When the reaction O-SiH3* + N2O → O-SiH2(OH)* + N2 (oxidant's insertion; following O-H* + SiH3(NiPr2) → O-SiH3* + HNiPr2; the grafted Si is bonded to one O of the surface) on hydroxylated (101) surface of α-cristobalite SiO₂, 4.9 OH nm⁻², all single silanols (1.63 nm² cell) is calculated with transition-state theory on r2SCAN+rVV10 (remark: not checked against measurements), the log10 of the rate constant of crossing the barrier in s⁻¹ (from the adsorbed state, 300 °C) is -4.7 and the log10 of the rate constant of crossing the barrier in s⁻¹ (from the adsorbed state, 400 °C) is -2.1.
When the transition state of the gas-phase reaction CoCp(CO)2 + SiH(NH2)3 → CoH(CO)2 + Si(NH2)3(cyclo[CHCHCHCHCH]) (singlet path; second reactant: a molecular model of a hydride on nitride; surface modeled: silicon nitride) is calculated with ωB97X-D3(BJ) (remark: another of the model's groups binds in the highest saddle, which may lie too low), the Co-C distance (breaking bond) is 2.10 Å, the Co-C Mayer bond order (breaking bond) is 0.89, the Si-H distance (breaking bond) is 2.83 Å, the Si-H Mayer bond order (breaking bond) is 0.00, the Co-H distance (forming bond) is 1.49 Å and the Co-H Mayer bond order (forming bond) is 0.74.
When the surface step SiIOC(CH₃)(CHC(CH₃)(O))* → SiOC(CH₃)(CHC(CH₃)(O))* + I* on the Ni/Si-terminated NiSi(111) surface is calculated with harmonic transition-state theory on optB88-vdW//rev-vdW-DF2 (remark: the same calculation in rev-vdW-DF2 missed its lab check on barriers; the surface itself rearranges), the log10 of the backward rate constant in s⁻¹ (300 °C, per site at unit coverages) is 3.7.
When an O atom (bonded to 2 In and 1 Ga; 2.78 Å from the defect) at an O vacancy holding two H (charge 0; as two H on metals; the missing O was bonded to 4 Ga; nearest metals Ga at 1.6 Å, Ga at 2.1 Å, Ga at 2.3 Å, Ga at 2.3 Å and Ga at 3.2 Å) in a-InGaO (In:Ga = 1:2) is calculated with LAK on r2SCAN geometries (remark: such values missed their lab check; a learned potential made the glass), the quadrupole coupling C_Q of ¹⁷O is 5.43 MHz.
When gas-phase negative ion formation via e⁻ + SiF₃Cl → SiF₃⁻ + Cl is calculated with r2SCAN-D4//ωB97X-D3(BJ) (remark: not checked against measurements), the thermochemical threshold energy at 0 K is 2.77 eV.
We ran PBEsol on HSE06 geometries on arsenic replacing aluminum (AsAl) in 2H-AlN (charge +1, spin 1/2, about Cs symmetry, nucleus: N with 3 Al at 1.88 to 1.91 Å and 1 As at 2.04 Å, with the most spin) (remark: this charge is never the stable one) and found that its isotropic ¹⁴N hyperfine coupling a is 65.5 MHz, its axial ¹⁴N hyperfine coupling b (A∥ = a + 2b) is 10.9 MHz, its quadrupole coupling eQVzz/h of ¹⁴N is 2.18 MHz and its net spin on the atom (in its Voronoi cell) is 0.227 electrons.
We ran ωB97M-V//ωB97X-D3(BJ) on the gas-phase dissociative electron attachment e⁻ + AsCl2(NHtBu) → AsCl2 + NHtBu⁻ (remark: not checked against measurements) and found that its thermochemical threshold energy at 0 K is 2.08 eV.
When an O atom (bonded to 1 In, 1 Ga and 1 Zn; 3.86 Å from the defect) at an O vacancy (charge 0; the missing O was bonded to 4 In; nearest metals In at 1.9 Å, In at 2.2 Å, In at 2.6 Å, In at 2.7 Å and Zn at 3.2 Å) in non-crystalline In–Ga–Zn oxide with [In]:[Ga]:[Zn] = 2:1:1 is calculated with r²SCAN (remark: not checked against measurements; a learned potential made the glass; with the core hole its sign may differ), the initial-state O 1s binding-energy shift (relative to its element's mean in the defect-free film) is -0.52 eV and the initial-state O 1s binding-energy shift (relative to the same atom without the defect) is -0.40 eV.
We ran r²SCAN on the nitrogen-on-oxygen substitutional defect in amorphous indium-gallium-zinc oxide (In:Ga:Zn molar ratio of 1:1:4) (at an O site originally bonded to Ga at 1.82 Å, Zn at 1.89 Å, Zn at 1.92 Å) (remark: a learned potential made the glass; not checked against measurements, and a related check on crystals missed; a single hole may be bound too weakly; one site in one model; in a larger cell the conduction band may take its electrons) and found that its transition level below conduction band (0/-1) is -0.39 eV and its transition level above valence band (0/-1) is 1.64 eV.
We ran HSE on an O vacancy close to the interface of a HfO₂/SiO₂ gate stack on Si₀.₅Ge₀.₅(001) biaxially strained to match Si (0.3 Å into the Si0.5Ge0.5 from interface 1, the upper (001) face of Si0.5Ge0.5 against SiO2, total charge 0, reaction: Si-Si + H2 → Si-H + H-Si) (remark: one path at one site in one model; not checked against measurements) and found that its energy of the initial state relative to the neutral site alone and H2 in the gas is -0.20 eV, its energy of the transition state relative to the neutral site alone and H2 in the gas is 2.22 eV and its energy of the final state relative to the neutral site alone and H2 in the gas is 0.63 eV.
When the 3C polytype of SiC (F-43m) with aluminum substituting for 3.12% of the silicon at a dopant density of 1.5×10²¹ cm⁻³ (periodic array of neutral dopants, at the undoped r2SCAN lattice, no spin-orbit coupling) is calculated with TASK on r2SCAN geometries (remark: not checked against measurements), the dopant scattering potential for holes (rms matrix element times cell volume, between states 0.72 Å⁻¹ apart and 0.16 eV from the band edge) is 30 eV Å³.
We ran r2SCAN+rVV10 on the 180° domain wall on (100) in polar orthorhombic (Pca21) Hf0.5Zr0.5O2 (with the tetragonal pattern kept and the polar layers in register, cations ordered in planes that alternate along c) (remark: not checked against measurements; the cell's two walls differ) and found that its wall energy is 251.7 mJ/m², its barrier for the whole wall to move one step (with oxygen staying in its cation tetrahedron) is 100.3 mJ/m² and its field that removes the barrier for the whole wall to move at 0 K (with oxygen staying in its cation tetrahedron) is 9.6 MV/cm.
When thermal atomic layer deposition of Rh on Rh(111) from Rh(acac)(CO)₂ and N₂O, with the metal precursor dosed first (doses: 10 Pa for 2 s then 100 Pa for 10 s, with 5 s purges, acac: acetylacetonate) is calculated with a mean-field microkinetic model on r2SCAN+rVV10//rev-vdW-DF2 (worse than guessing on published processes) (remark: this model missed its lab check; the model has no sink for the precursor's carbon, so any that stays limits growth; the slab's lower magnetic state isn't used), the lowest temperature of the ALD window (scanned from 50 to 400 °C) is 300 °C.
When Li on Si's site in diamond cubic Si (Fd-3m) is calculated with HSE, the distance from the Li atom to its nearest neighbour, Si (charge -2) is 2.33 Å and the displacement of the Li atom from the lattice site (charge -2) is 0.33 Å.
We ran PBEsol + Boltzmann transport with a constant mean free path on SnCuLi₂ (#216) (r2SCAN structure) (remark: not checked against measurements) and found that its transverse orbital magnetoresistance Δρ/ρ (averaged over three axes, with field times mean free path at 100 T nm) is 0.58 %, its transverse orbital magnetoresistance Δρ/ρ (averaged over three axes, with field times mean free path at 1000 T nm) is 21 %, its longitudinal orbital magnetoresistance Δρ/ρ (averaged over three axes, with field times mean free path at 100 T nm) is 0.50 % and its longitudinal orbital magnetoresistance Δρ/ρ (averaged over three axes, with field times mean free path at 1000 T nm) is 16 %.
When Nb–O bond cleavage in NbO(OH)₂-ONbO(OH)₂ (a cluster model of Nb₂O₅) by HF together with H₃O⁺ in aqueous solution (3 further explicit waters, etchant at 1 mol/L, its parts already together, a path on which the metal first binds the new group) is calculated with ωB97M-V/SMD//B3LYP-D4 (remark: this method missed its lab check; the metal has fewer neighbors than in many solids, so may react far more easily than its film; the metal may hold too few waters; ωB97M-V's barriers on metals are below measured ones; forms with a further bridge, which can be much lower, were left out), the gas-phase electronic part of the Gibbs energy barrier at 25 °C is 92.7 kJ/mol, the continuum solvation part of the Gibbs energy barrier at 25 °C is -45.7 kJ/mol, the zero-point part of the Gibbs energy barrier at 25 °C is -8.4 kJ/mol, the thermal enthalpy part of the Gibbs energy barrier at 25 °C is 2.3 kJ/mol and the entropic (-TΔS) part of the Gibbs energy barrier at 25 °C is -7.5 kJ/mol.
We ran PBEsol at r2SCAN's lattice on the oxygen-boron pair (OC–BC) in 4H-SiC (4H polytype, charge +1, Cs symmetry) and found that its mean distance from B to 3 Si neighbours (for the defect's B) is 1.891 Å and its mean distance from O to 3 Si neighbours (for the defect's O) is 1.935 Å.
We ran r2SCAN+rVV10 on a shorted capacitor of tetragonal (P4mm) PbTiO3 (001) between Pt(001) electrodes (17 cation planes thick, ending in PbO, fcc Pt strained to fit the film, abrupt single-domain model, planes counted from the interface that the polarization points away from) (remark: not checked against measurements) and found that its density of states at the Fermi level in cation plane 1 is 0.13 per eV per cation, its density of states at the Fermi level in cation plane 2 is 0.033 per eV per cation, its density of states at the Fermi level in cation plane 3 is 0.0048 per eV per cation, its density of states at the Fermi level in cation plane 4 is 0.0012 per eV per cation, its density of states at the Fermi level in cation plane 5 is 0.00014 per eV per cation and its density of states at the Fermi level in cation plane 6 is 4.5e-05 per eV per cation.
We ran HSE06 ΔSCF on r2SCAN geometries on an O atom (neighbours Ga at 1.82 Å (which has 5 O), Ga at 1.83 Å (5 O), Zn at 1.97 Å (4 O); 2.44 Å from the defect) at an O vacancy holding two H (charge 0; as two H on metals; the missing O was bonded to 2 Ga and 2 Zn; nearest metals Zn at 1.8 Å, Ga at 2.0 Å, Ga at 2.1 Å, Zn at 2.3 Å and Ga at 3.3 Å) in a-GaZnO (Ga:Zn = 5:1) (remark: not checked against measurements; a learned potential made the glass) and found that its core-level O 1s binding-energy shift (relative to its element's mean in the defect-free film) is -0.48 eV.
When the band of the umbrella of CH3 bonded to Si (3 modes per cell) at the reacting site after the step O-H* + SiMe3Cl → O-SiMe3* + HCl on hydroxyl-terminated monoclinic HfO₂(1̄11) with 2.3 terminal and 2.3 bridged OH per nm² (1.3 nm² cell) is calculated with rev-vdW-DF2 (remark: such values missed their lab check in r2SCAN+rVV10; the product may have lower forms), the harmonic wavenumber (intensity-weighted mean) is 1227 cm-1.
When germanium replacing aluminum (GeAl) in zinc-blende AlP (#216) (charge +1) is calculated with GGA-PBEsol, the distance from Ge to P (the 4 nearest P) is 2.36 Å and the stretching force constant between Ge and P (the 4 nearest P) is 6.7 eV/Å².
We ran rev-vdW-DF2 on an ordered monolayer of the phosphonic acid C6H7O3P (R-PO(OH)2 → RPO3H* + H*, R = phenyl, H* on a surface anion) on bare monoclinic WO3(001) (3.69 molecules per nm², 2 per cell) (remark: this kind of calculation missed its lab check; protons moved, so the layer isn't quite the equation's product) and found that its monolayer thickness (from the uncoated surface's top atom to the molecules', not counting H) is 5.0 Å.
We ran ωB97M-V//ωB97X-D3(BJ) on the gas-phase dissociation [(CuH)2]⁻ → CuH⁻ + CuH (remark: not checked against measurements) and found that its dissociation energy at 0 K is 2.22 eV.
When the reaction imidazole → N2C3H3* + H* (by N-H scission) on bare Cu(111) (0.88 nm² cell) is calculated with r2SCAN+rVV10, the Bader charge of the reacting N atom at the transition state is -1.15 e and the Bader charge of the reacting H atom at the transition state is 0.08 e.
When Ni(Me-amd)2 adsorbed on Al/Ni-terminated NiAl(110) (Me-amd: N,N'-dimethylacetamidinate) is calculated with rev-vdW-DF2, the zero-point energy change on adsorption is 0.07 eV, the net Bader charge on the adsorbate is -1.64 e, the work function change on adsorption (one adsorbate per 1.64 nm²) is -1.60 eV and the highest harmonic wavenumber of the adsorbate is 3061 cm-1.
When the dissociation of Co(CO)₂(NO)(OH₂)⁺ into Co(CO)₂(OH₂)⁺ and NO in the gas phase is calculated with ωB97M-V//ωB97X-D3(BJ) (remark: not checked against measurements; spin-contaminated), the dissociation energy at 0 K is 0.81 eV.
When an O atom (bonded to 1 In, 1 Ga and 2 Zn at 1.85 to 2.14 Å) in amorphous InGaZnO₄ quenched at 270 K/ps (defect-free, quenched sample 2) is calculated with HSE06 on r2SCAN geometries (remark: such values missed their lab check; a learned potential made the glass), the quadrupole coupling C_Q of ¹⁷O is -3.87 MHz.
We ran ωB97M(2)//PBE0-D3(BJ) on gaseous PtF2 (remark: spin-orbit coupling is treated only roughly) and found that its energy of the broken-symmetry singlet relative to the triplet is 34.9 kJ/mol.
When an O atom (neighbours Zn at 1.97 Å (which has 4 O), In at 2.09 Å (5 O), In at 2.09 Å (3 O); 3.5 Å from the defect) at an O vacancy holding one H (charge 0; as H on metal; the missing O was bonded to 1 In and 2 Ga; nearest metals In at 1.9 Å, Zn at 2.0 Å, In at 2.4 Å, In at 2.5 Å and Ga at 3.4 Å) in non-crystalline In–Ga–Zn oxide with [In]:[Ga]:[Zn] = 4:1:1 is calculated with r²SCAN (remark: a learned potential made the glass; the structure isn't a minimum in HSE06; this form is never the stable one in HSE06), the net s spin on the atom (in its PAW sphere) is 0.004 electrons and the net p spin on the atom (in its PAW sphere) is 0.063 electrons.
When the gas-phase dissociative ionization e⁻ + Rh(Me-amd)(cod) → Rh(cod)⁺ + Me-amd + 2 e⁻ (Me-amd: N,N'-dimethylacetamidinato, cod: 1,5-cyclooctadiene) is calculated with PBE0-D3(BJ)//ωB97X-D3(BJ) (remark: not checked against measurements), the thermochemical threshold energy at 0 K is 9.64 eV.
We ran dielectric-dependent r2SCAN hybrid on r2SCAN geometries on P substituting for Ge at the Lomer dislocation in Ge (#227) (Burgers vector 1/2⟨110⟩, line along ⟨110⟩, glide plane (001), core structure: 5/7 ring, one defect per 16.1 Å of line) (remark: the same calculation in r2SCAN missed its lab check in Si; an electronic state is unsure; the crystal between the cell's cores is strongly sheared) and found that its binding energy to the dislocation (positive if they attract, charge +1) is 0.77 eV.
We ran r2SCAN+rVV10 on the band of the rock of CH3 bonded to Si (mixed with the antisymmetric Si-C stretch of CH3 bonded to Si; the 4th highest in wavenumber of 4 such; one mode per cell) at the reacting site after the step N-H* + SiMe3(NMe2) → N-SiMe2(NMe2)* + CH4 on NH₂/NH-terminated β-Si₃N₄(0001) (6.0 NH₂ nm⁻², 6.0 NH nm⁻²) (1.5 nm² cell) (remark: such values missed their lab check in r2SCAN+rVV10; the product may have lower forms) and found that its harmonic wavenumber is 675 cm-1 and its harmonic wavenumber with D in place of H is 542 cm-1.